- Mg$_2$ZnO$_3$ in Cmc2$_1$, (110) slab, 9.8 Å film: SevenNet-l3i5 (machine-learned potential) surface energy σ 1.1 J m-2
- BaAu$_2$GaGe in P4/nmm, (100) slab, 9.2 Å film: PET-OMat-S (machine-learned potential) surface energy σ 0.6 J m-2
- Na$_5$GaGe$_2$ in P2$_1$/m, (001) slab, 8.1 Å film: HISS (remark: doubtful: it includes the strain energy of another functional's geometry) surface energy σ 0.3 J m-2
- Ag$_2$TlAsS$_4$ in I222, (010) slab, 16.9 Å film: WC (remark: doubtful: it includes the strain energy of another functional's geometry) surface energy σ 0.2 J m-2